{"formula": "HfSnPtSe6", "sg": "R3", "case": "sheet, 1 layer", "xc": "r2SCAN+D3(BJ)", "mean electron mass [electron masses]": 1.41}
{"formula": "anti-Ruddlesden-Popper OSb2Sr4", "xc": "MS-PBEl", "mean electron mass [electron masses]": 0.24}
{"formula": "monoclinic AcCFN2", "sg": "P21/m, No. 11", "xc": "r²SCAN", "mean electron mass [electron masses]": 0.92}
{"formula": "monoclinic Ba2Bi2O2Te3", "sg": "C2/m, No. 12", "xc": "PBEsol", "remark": "doubtful", "mean electron mass [electron masses]": 0.23}
{"formula": "rhombohedral Ag6AsPS6", "sg": "R3, No. 146", "xc": "r²SCAN", "mean electron mass [electron masses]": 0.47}
{"formula": "AuInTe2", "sg": "I-42m", "xc": "r²SCAN", "mean electron mass [electron masses]": 0.27}
{"formula": "Ge2TeS3", "sg": "C2", "xc": "PBEsol", "mean electron mass [electron masses]": 0.53}
{"formula": "monoclinic Al4O12ScY3", "sg": "Pm, No. 6", "xc": "r2SCAN+D3(BJ)-ATM", "mean electron mass [electron masses]": 4.79}
{"formula": "CsKNaUCl6", "sg": "F-43m", "xc": "PBEsol", "remark": "doubtful", "mean electron mass [electron masses]": 0.91}
{"formula": "tetragonal AgBeCl4Cu", "sg": "I-4, No. 82", "xc": "r²SCAN", "mean electron mass [electron masses]": 0.40}
{"formula": "orthorhombic Al2As8GaIn5", "sg": "Amm2, No. 38", "xc": "HSE06", "mean electron mass [electron masses]": 0.06}
{"formula": "monoclinic ordered InSe0.5S0.5", "sg": "P2/m, No. 10", "xc": "HSE03+SOC", "remark": "doubtful", "mean electron mass [electron masses]": 0.30}
{"formula": "orthorhombic CaCs2Se2", "sg": "Ibam, No. 72", "xc": "r²SCAN", "mean electron mass [electron masses]": 0.33}
{"formula": "monoclinic GaIn7S3Se5", "sg": "Pm, No. 6", "case": "two-dimensional crystal, number of layers: 2", "xc": "PBEsol+D3(BJ)", "mean electron mass [electron masses]": 0.17}
{"formula": "Sn3S4Se2", "sg": "R3", "xc": "LDA", "mean electron mass [electron masses]": 0.40}
{"formula": "tetragonal As4B4GaSb", "sg": "I-4, No. 82", "xc": "HSE06", "mean electron mass [electron masses]": 0.29}
{"formula": "hexagonal Ba2Cl2PTl", "sg": "P-6m2, No. 187", "xc": "PBEsol", "mean electron mass [electron masses]": 0.35}
{"formula": "Ag4Bi3SbO4S4", "sg": "I4mm", "xc": "OFR2", "mean electron mass [electron masses]": 0.25}
{"formula": "orthorhombic F3HMgRb2", "sg": "Immm, No. 71", "xc": "r²SCAN", "mean electron mass [electron masses]": 0.75}
{"formula": "NpO2F2", "sg": "R-3m", "case": "sheet, 2 layers", "xc": "HSE06+D3(BJ)", "remark": "doubtful", "mean electron mass [electron masses]": 6.69}
{"formula": "monoclinic GeS2Se2Sn", "sg": "Cm, No. 8", "case": "two-dimensional crystal, layer count 1", "xc": "r2SCAN+D3(BJ)", "remark": "doubtful", "mean electron mass [electron masses]": 0.37}
{"formula": "monoclinic Al2GaLi3S6", "sg": "Cm, No. 8", "xc": "LDA", "remark": "doubtful", "mean electron mass [electron masses]": 0.40}
{"formula": "monoclinic ClI2Rh", "sg": "C2/m, No. 12", "case": "two-dimensional crystal, layer count 1", "xc": "rVV10", "mean electron mass [electron masses]": 1.79}
{"formula": "monoclinic NiC4N2H8O4", "sg": "C2/m, No. 12", "case": "two-dimensional crystal, number of layers: 2", "xc": "HSEsol", "mean electron mass [electron masses]": 2.87}
{"formula": "monoclinic BiS5SbSn2", "sg": "Cm, No. 8", "xc": "mBJ", "remark": "doubtful: the gap is so narrow that the bands may be inverted", "mean electron mass [electron masses]": 0.24}
{"formula": "monoclinic AlBiTe3", "sg": "P21/m, No. 11", "xc": "r²SCAN", "mean electron mass [electron masses]": 0.24}
{"formula": "Au2AsPO8", "sg": "C2", "xc": "PBEsol", "mean electron mass [electron masses]": 2.50}
{"formula": "monoclinic MoSSe3W", "sg": "P2/m, No. 10", "xc": "HISS", "remark": "doubtful", "mean electron mass [electron masses]": 0.49}
{"formula": "KCrSeTe", "sg": "R3m", "xc": "PBEsol", "mean electron mass [electron masses]": 0.35}
{"formula": "monoclinic S2SeTeW2", "sg": "Cm, No. 8", "xc": "r²SCAN", "remark": "doubtful", "mean electron mass [electron masses]": 0.49}
{"formula": "trigonal HgMg2Te4Zn", "sg": "P3m1, No. 156", "xc": "AM05", "mean electron mass [electron masses]": 0.09}
{"formula": "Ag2Al2STe3", "sg": "P1", "xc": "PBEsol", "mean electron mass [electron masses]": 0.13}